DFT results

According to r²SCAN, Au substituting for Ag in KAgF4 (space group I4/mcm) (1 in 4) has a theoretical gap between the highest occupied and lowest unoccupied levels of 1.789 eV.

According to r²SCAN, hexagonal HfZrAsP (space group #187) has a cell length a of 3.737 Å, a lattice parameter c of 12.63 Å, a theoretical density of 8.168 g cm⁻³, an average nearest-neighbor distance of 2.624 Å and a shortest interatomic contact of 2.563 Å.

According to MS-PBEl, the point defect Ti_Pd in δ-Pd2Al3 (substituted fraction x = 1/18) (remark: doubtful: it includes the strain energy of another functional's geometry) has an energy of substitution of 3.17 eV.

At the optB88-vdW level, trigonal NbMo2RuN4 (niobium molybdenum ruthenium nitride) (space group #156) shows a near-Fermi-level density of states (DOS, window half-width ≈ 0.4 eV) of 0.491 states/eV per atom.

At the r²SCAN level, rhombohedral Au (0001) (space group #166) (7.1 Å thick) (remark: doubtful) shows a work function φ of 5.22 eV. Experiment gives Au (Fm-3m) a work function of 5.2 eV (polycrystal).

According to r²SCAN, triclinic InGaTeS5 (space group #1) has a theoretical density of 3.535 g cm⁻³, an average nearest-neighbor distance of 2.307 Å, a b lattice parameter of 6.691 Å and an average distance d_avg from In to the 4 nearest atoms of 2.501 Å.

According to HSE06, the point defect Sb_Pb in monoclinic PbHfO3 (lead hafnium oxide) (space group #11) (with 12.5% antimony) (remark: doubtful) has a total spin moment per cell of 0.000 μ_B and a largest local spin magnetic moment μ_spin of 0.000 μ_B.

According to r²SCAN, rhombohedral Ir-Ni compound Ir2Ni3 (10-11) (space group #166) (9.1 Å thick) has a work function φ of 4.88 eV.